{"compound": "LaLu2O6Y", "space_group": "#6", "method": "SevenNet-l3i5+D3(BJ) (machine-learned potential)", "bulk modulus [GPa]": 138}